Calculated properties

non-crystalline SiO2 with 4.1 surface OH groups per square nanometer, H2 adsorbed on a full inhibitor layer of (diethylamino)trimethylsilane (bound by SiMe3(NEt2) + H* → SiC3H9* + C4H11N; 2.8 per nm²), 1.45 nm² surface unit cell; rev-vdW-DF2//r2SCAN+rVV10 (remark: r2SCAN+rVV10 missed its lab check on layers' densities and losses; one patch of a glass that a learned potential made; the slab has a lower form); molecular adsorption energy (negative if bound): -0.04 eV
W(110) (clean surface), tetrakis(tert-butoxo)hafnium adsorbed on a full inhibitor layer of butanethiol (bound by BuSH → C4H9* + S* + ½ H2; 2.7 per nm²), less one molecule per cell,, 1.48 nm² surface unit cell; rev-vdW-DF2//r2SCAN+rVV10 (remark: not checked against measurements); molecular adsorption energy (negative if bound): -1.03 eV
bare Ru(0001), tricarbonyl(1,3-cyclohexadiene)ruthenium adsorbed on a full inhibitor layer of acetic acid (bound by AcOH → C2H3O2* + ½ H2; 7.6 per nm²), 1.57 nm² cell; optB88-vdW//r2SCAN+rVV10 (remark: not checked against measurements); molecular adsorption energy (negative if bound): -0.59 eV
amorphous Si3N4 surface with 4.3 NH2 nm⁻² and 4.3 NH nm⁻², MoO2Cl2 adsorbed on a full inhibitor layer of benzenethiol (bound by PhSH + NH2* → C6H5S* + NH3; 3.4 per nm²), less one molecule per cell,, 1.16 nm² surface unit cell; rev-vdW-DF2//r2SCAN+rVV10 (remark: not checked against measurements; one patch of a glass that a learned potential made; the slab has a lower form); molecular adsorption energy (negative if bound): -0.86 eV
bare Mo(110), HfCl4 adsorbed on a full inhibitor layer of ethanol (bound by EtOH → C2H5O* + ½ H2; 5.9 per nm²), 1.54 nm² cell; rev-vdW-DF2//r2SCAN+rVV10 (remark: not checked against measurements); molecular adsorption energy (negative if bound): -0.39 eV
bare TiN(100), tricarbonyl(1,3-cyclohexadiene)ruthenium adsorbed, 1.16 nm² cell; RPBE//r2SCAN+rVV10 (remark: not checked against measurements); molecular adsorption energy (negative if bound): 0.68 eV
bare Cu(111), tetraisopropoxohafnium adsorbed on a full inhibitor layer of aniline (bound by aniline → C6H6N* + ½ H2; 5.4 per nm²), 1.48 nm² cell; optB88-vdW//r2SCAN+rVV10 (remark: not checked against measurements); molecular adsorption energy (negative if bound): -1.10 eV
non-crystalline Al2O3 with 7.2 surface OH groups per square nanometer, Mo(CO)6 adsorbed on a full inhibitor layer of acetylacetone (enol) (bound by Hacac + OH* → C5H7O2* + H2O; 3.6 per nm²), less one molecule per cell,, 1.11 nm² surface unit cell; r2SCAN+rVV10 (remark: not checked against measurements; one patch of a glass that a learned potential made; the slab has a lower form); molecular adsorption energy (negative if bound): -0.50 eV
hydroxylated monoclinic ZrO2(-111) facet bearing 4.5 bridging OH groups per square nanometer, bis(cyclopentadienyl)dimethylhafnium adsorbed, 1.33 nm² surface unit cell; ωB97M-V//r2SCAN+rVV10 (remark: not checked against measurements; includes a rearrangement of the surface); molecular adsorption energy (negative if bound): -1.12 eV
amorphous HfO2 with 6.7 OH per nm², dimethylbis(methylcyclopentadienyl)hafnium adsorbed on a full inhibitor layer of aniline (bound by aniline + OH* → C6H6N* + H2O; 4.2 per nm²), 1.19 nm² cell; ωB97M-V//r2SCAN+rVV10 (remark: not checked against measurements; crowded by its periodic images; one patch of a glass that a learned potential made); molecular adsorption energy (negative if bound): -0.87 eV